DFT results

Pd2InGa (P21) by DFT (r2SCAN) -> width of hyperbolic range 0.00 eV, mean interband ε2 from 800 to 2500 nm 30
tetragonal CaCo2N2 (No. 140) by DFT (r2SCAN) -> net moment 0.00 μB per atom
triclinic CoV2O6 by r2SCAN+U -> effective density of valence states at 300 K 2.4e+20 per cm³, distance to the next valence band of its spin 0.09 eV, distance to the valence top of the other spin 0.21 eV
monoclinic Sr2(SO3)(SO4) (No. 8) by DFT (r2SCAN) -> nearest neighbours (S–O) 1.48 Å, nearest neighbours (Sr–O) 2.48 Å